Q: What does LC-ωPBE-D3(BJ)/SMD//B3LYP-D4 give for the aqueous reaction CH3C(O)OOH + GeHF(SiH3)2 → CH3COOH + GeHF(SiH3)(OSiH3) (undissociated molecules at 1 mol/L in pure water, no explicit solvent) (remark: checked against only a few measurements)?
A: The Gibbs free energy of reaction at 25 °C is -442.3 kJ/mol.

Q: What does r2SCAN-D4/SMD//B3LYP-D4 give for the aqueous process that converts H2O2 + In(OH)2(NHIn(OH)2(H2O))(H2O) to In(OH)2(OOH)(H2O) + In(OH)2(NH2)(H2O) (1 M undissociated species in pure water, implicit solvent only) (remark: checked against only a few measurements)?
A: The Gibbs free energy of reaction at 25 °C is 5.8 kJ/mol.

Task: estimate the ωB97M-V/C-PCM//B3LYP-D4 result for the aqueous reaction HF + SiF2(GeH3)2 → SiF3(GeH3) + GeH4 (undissociated molecules at 1 mol/L in pure water, no explicit solvent) (remark: checked against only a few measurements).
Answer: Gibbs free energy of reaction at 25 °C -141.5 kJ/mol

Q: What does DLPNO-CCSD(T)/CBS//B3LYP-D4 plus ωB97M-V/SMD solvation give for the solution-phase reaction SiF2(OSiH3)2 + H2O2 → SiF2(OOH)(OSiH3) + SiH3(OH) (solvent: water) (1 M undissociated species in pure water, implicit solvent only) (remark: checked against only a few measurements)?
A: The Gibbs free energy of reaction at 25 °C is 42.9 kJ/mol.

Q: What does ωB97M-V/SMD//B3LYP-D4 give for the solution-phase reaction H2O2 + GeH(OH)(SiH3)2 → H2O + Ge(OH)2(SiH3)2 (solvent: water) (1 M undissociated species in pure water, implicit solvent only) (remark: checked against only a few measurements)?
A: The Gibbs free energy of reaction at 25 °C is -372.8 kJ/mol and the electronic energy change of the reaction is -389.4 kJ/mol.

Q: What does ωB97M-V/C-PCM//B3LYP-D4 give for the aqueous reaction Si(OCH2CH3)4 + H2O → CH3CH2OH + Si(OH)(OCH2CH3)3 (undissociated molecules at 1 mol/L in pure water, no explicit solvent) (remark: checked against only a few measurements)?
A: The Gibbs free energy of reaction at 25 °C is -14.1 kJ/mol.

Task: estimate the DLPNO-CCSD(T)/CBS//B3LYP-D4 plus ωB97M-V/SMD solvation result for the solution-phase reaction HF + GeHF2(SiH3) → GeHF3 + SiH4 (solvent: water) (1 M undissociated species in pure water, implicit solvent only) (remark: checked against only a few measurements; the continuum hydrates HF too weakly).
Answer: Gibbs free energy of reaction at 25 °C -40.5 kJ/mol

Q: What does PBE0-D3(BJ)/SMD//B3LYP-D4 give for the reaction H2O + Si(OH)3(OGe(OH)3) → Si(OH)4 + Ge(OH)4 in aqueous solution (1 M undissociated species in pure water, implicit solvent only) (remark: checked against only a few measurements)?
A: The Gibbs free energy of reaction at 25 °C is -4.3 kJ/mol.

Task: estimate the r2SCAN-D4/SMD//B3LYP-D4 result for the solution-phase reaction HF + Si(OH)3(OBF2) → BF3 + Si(OH)4 (solvent: water) (1 M undissociated species in pure water, implicit solvent only) (remark: ωB97M-V favors borates' fluorination far too much, to judge by measurements; the continuum hydrates HF too weakly).
Answer: Gibbs free energy of reaction at 25 °C -15.0 kJ/mol

Task: estimate the DLPNO-CCSD(T)/CBS//B3LYP-D4 plus ωB97M-V/SMD solvation result for the solution-phase reaction H2O + GeF(OH)2(SiH3) → GeF(OH)3 + SiH4 (solvent: water) (1 M undissociated species in pure water, implicit solvent only) (remark: checked against only a few measurements).
Answer: Gibbs free energy of reaction at 25 °C -18.7 kJ/mol

Task: estimate the ωB97M-V/C-PCM//B3LYP-D4 result for the aqueous reaction H2O + GeH(OH)3 → H2 + Ge(OH)4 (undissociated molecules at 1 mol/L in pure water, no explicit solvent) (remark: checked against only a few measurements).
Answer: Gibbs free energy of reaction at 25 °C -23.0 kJ/mol

Q: What does ωB97M-V/SMD//B3LYP-D4 give for the aqueous process that converts HF + In(OH)2(NHInF(OH)(H2O))(H2O) to In(OH)2(NH2)(H2O) + InF2(OH)(H2O) (1 M undissociated species in pure water, implicit solvent only) (remark: checked against only a few measurements; the continuum hydrates HF too weakly)?
A: The Gibbs free energy of reaction at 25 °C is -30.0 kJ/mol and the electronic energy change of the reaction is -13.5 kJ/mol.

Task: estimate the PBE0-D3(BJ)/SMD//B3LYP-D4 result for the solution-phase reaction SiF(NHSiH3)3 + H2O2 → SiH3(NH2) + SiF(OOH)(NHSiH3)2 (solvent: water) (1 M undissociated species in pure water, implicit solvent only) (remark: checked against only a few measurements).
Answer: Gibbs free energy of reaction at 25 °C -4.7 kJ/mol

Task: estimate the r2SCAN-D4/SMD//B3LYP-D4 result for the solution-phase reaction CH3C(O)OOH + GeH2(OH)(SiH3) → CH3COOH + GeH2(OH)(OSiH3) (solvent: water) (1 M undissociated species in pure water, implicit solvent only) (remark: checked against only a few measurements).
Answer: Gibbs free energy of reaction at 25 °C -436.2 kJ/mol

Q: What does LC-ωPBE-D3(BJ)/SMD//B3LYP-D4 give for the solution-phase reaction HF + Si(NH2)3(OSiH3) → SiF(NH2)3 + SiH3(OH) (solvent: water) (1 M undissociated species in pure water, implicit solvent only) (remark: checked against only a few measurements; the continuum hydrates HF too weakly)?
A: The Gibbs free energy of reaction at 25 °C is -37.2 kJ/mol.

Q: What does ωB97M-V/C-PCM//B3LYP-D4 give for the solution-phase reaction CH3C(O)OOH + SiHF2(OH) → CH3COOH + SiF2(OH)2 (solvent: water) (1 M undissociated species in pure water, implicit solvent only) (remark: checked against only a few measurements)?
A: The Gibbs free energy of reaction at 25 °C is -442.7 kJ/mol.

Q: What does DLPNO-CCSD(T)/CBS//B3LYP-D4 plus ωB97M-V/SMD solvation give for the solution-phase reaction Si(OH)3(CH3) + HF → CH4 + SiF(OH)3 (solvent: water) (1 M undissociated species in pure water, implicit solvent only) (remark: checked against only a few measurements; the continuum hydrates HF too weakly)?
A: The Gibbs free energy of reaction at 25 °C is -135.2 kJ/mol.

Task: estimate the ωB97M-V/C-PCM//B3LYP-D4 result for the aqueous reaction H3PO4 + Y(OH)2(OSi(OH)3)(H2O) → Y(OH)2(OP(O)(OH)2)(H2O) + Si(OH)4 (1 M undissociated species in pure water, implicit solvent only) (remark: checked against only a few measurements).
Answer: Gibbs free energy of reaction at 25 °C -20.6 kJ/mol

Task: estimate the DLPNO-CCSD(T)/CBS//B3LYP-D4 plus ωB97M-V/SMD solvation result for the aqueous reaction H2SO4 + In(OH)2(OIn(OH)2(H2O))(H2O) → S(O)2(OH)(OIn(OH)2(H2O)) + In(OH)3(H2O) (undissociated molecules at 1 mol/L in pure water, no explicit solvent) (remark: checked against only a few measurements).
Answer: Gibbs free energy of reaction at 25 °C -53.7 kJ/mol

Q: What does ωB97M-V/SMD//B3LYP-D4 give for the aqueous reaction HF + Ge(OH)2(OGeH3)2 → GeH3(OH) + GeF(OH)2(OGeH3) (undissociated molecules at 1 mol/L in pure water, no explicit solvent) (remark: checked against only a few measurements; the continuum hydrates HF too weakly)?
A: The Gibbs free energy of reaction at 25 °C is -23.9 kJ/mol and the electronic energy change of the reaction is -15.8 kJ/mol.

Q: What does r2SCAN-D4/SMD//B3LYP-D4 give for the aqueous reaction H2O + Sn(OH)3(OSn(OH)3) → Sn(OH)4 + Sn(OH)4 (undissociated molecules at 1 mol/L in pure water, no explicit solvent) (remark: checked against only a few measurements)?
A: The Gibbs free energy of reaction at 25 °C is -11.2 kJ/mol.

Q: What does ωB97M-V/C-PCM//B3LYP-D4 give for the aqueous reaction Si(OH)3(C≡CH) + HF → C2H2 + SiF(OH)3 (1 M undissociated species in pure water, implicit solvent only) (remark: checked against only a few measurements)?
A: The Gibbs free energy of reaction at 25 °C is -104.7 kJ/mol.

Task: estimate the PBE0-D3(BJ)/SMD//B3LYP-D4 result for the solution-phase reaction HF + GeF3(OSiH3) → SiH3(OH) + GeF4 (solvent: water) (1 M undissociated species in pure water, implicit solvent only) (remark: checked against only a few measurements; the continuum hydrates HF too weakly).
Answer: Gibbs free energy of reaction at 25 °C -2.0 kJ/mol

Q: What does PBE0-D3(BJ)/SMD//B3LYP-D4 give for the solution-phase reaction HF + SiH(GeH3)(SiH3)2 → SiF(GeH3)(SiH3)2 + H2 (solvent: water) (1 M undissociated species in pure water, implicit solvent only) (remark: checked against only a few measurements; the continuum hydrates HF too weakly)?
A: The Gibbs free energy of reaction at 25 °C is -57.5 kJ/mol.

Q: What does r2SCAN-D4/SMD//B3LYP-D4 give for the solution-phase reaction CH3C(O)OOH + Ge(OH)2(GeH3)2 → CH3COOH + Ge(OH)2(GeH3)(OGeH3) (solvent: water) (1 M undissociated species in pure water, implicit solvent only) (remark: checked against only a few measurements)?
A: The Gibbs free energy of reaction at 25 °C is -367.1 kJ/mol.

Task: estimate the LC-ωPBE-D3(BJ)/SMD//B3LYP-D4 result for the solution-phase reaction SiH2F(GeH3) + H2O → SiHF(OH)(GeH3) + H2 (solvent: water) (1 M undissociated species in pure water, implicit solvent only) (remark: checked against only a few measurements).
Answer: Gibbs free energy of reaction at 25 °C -78.0 kJ/mol

Q: What does DLPNO-CCSD(T)/CBS//B3LYP-D4 plus ωB97M-V/SMD solvation give for the solution-phase reaction HF + Ge(OH)3(SiH3) → GeF(OH)3 + SiH4 (solvent: water) (1 M undissociated species in pure water, implicit solvent only) (remark: checked against only a few measurements; the continuum hydrates HF too weakly)?
A: The Gibbs free energy of reaction at 25 °C is -46.5 kJ/mol.

Q: What does r2SCAN-D4/SMD//B3LYP-D4 give for the solution-phase reaction HF + Si(OH)2(OSiH3)(CH2CH2CH2NH2) → SiF(OH)2(CH2CH2CH2NH2) + SiH3(OH) (solvent: water) (1 M undissociated species in pure water, implicit solvent only) (remark: checked against only a few measurements; the continuum hydrates HF too weakly)?
A: The Gibbs free energy of reaction at 25 °C is -30.9 kJ/mol.

Q: What does LC-ωPBE-D3(BJ)/SMD//B3LYP-D4 give for the solution-phase reaction H2O + Si2H6 → SiH2(OH)(SiH3) + H2 (solvent: water) (1 M undissociated species in pure water, implicit solvent only) (remark: checked against only a few measurements)?
A: The Gibbs free energy of reaction at 25 °C is -44.6 kJ/mol.

Task: estimate the DLPNO-CCSD(T)/CBS//B3LYP-D4 plus ωB97M-V/SMD solvation result for the solution-phase reaction HF + GeH(OH)3 → H2 + GeF(OH)3 (solvent: water) (1 M undissociated species in pure water, implicit solvent only) (remark: checked against only a few measurements; the continuum hydrates HF too weakly).
Answer: Gibbs free energy of reaction at 25 °C -32.6 kJ/mol

Q: What does LC-ωPBE-D3(BJ)/SMD//B3LYP-D4 give for the aqueous reaction HF + Ti(OH)3(NH2) → NH3 + TiF(OH)3 (undissociated molecules at 1 mol/L in pure water, no explicit solvent) (remark: checked against only a few measurements; the continuum hydrates HF too weakly)?
A: The Gibbs free energy of reaction at 25 °C is -60.3 kJ/mol.

Task: estimate the r2SCAN-D4/SMD//B3LYP-D4 result for the aqueous reaction HF + Si(OH)(OSiH3)2(NHSiH3) → SiH3(OH) + SiF(OH)(OSiH3)(NHSiH3) (undissociated molecules at 1 mol/L in pure water, no explicit solvent) (remark: checked against only a few measurements; the continuum hydrates HF too weakly).
Answer: Gibbs free energy of reaction at 25 °C -32.4 kJ/mol